hybrid DFT (HSE06) gives MgCd2S2Se (P1, triclinic) a lowest zone-centre optic mode frequency (negative when imaginary) of 54.60 cm^-1.